According to ωB97M-V//PBE0-D3(BJ), the gas-phase reaction Rh(iPr-amd)3 + H2 → RhH(iPr-amd)2 + HiPr-amd (iPr-amd: N,N'-diisopropylacetamidinato) (remark: not checked against measurements) has a Gibbs energy of reaction at 500 K and 1 bar of -5 kJ/mol and a Gibbs energy of reaction at 700 K and 1 bar of -33 kJ/mol.